Computed values

| Crystal | Symmetry | Functional | Mass density [g cm⁻³] | Energy relative to competing phases [meV atom⁻¹] | Cohesive energy (E_coh) [eV atom⁻¹] | D(EF) [per eV per atom] |
|---|---|---|---|---|---|---|
| Ca4Pd5P5 | Cmcm | r2SCAN+rVV10 | 5.46 | 2 | 4.56 | 0.36 |